Calculated properties

[r2SCAN on HSE06 geometries] wurtzite AlN (space group P63mc), Hf on Al's site next to Sc on Al's site, charge 0, spin 1/2, about C1 symmetry, nucleus: N with 3 Al at 1.87 to 1.90 Å and 1 Hf at 2.09 Å, 4.88 Å from the atom with the most spin (remark: in a test radical the isotropic part was over 25% off the all-electron value): isotropic ¹⁴N hyperfine coupling a = 10.9 MHz, axial ¹⁴N hyperfine coupling b (A∥ = a + 2b) = 1.50 MHz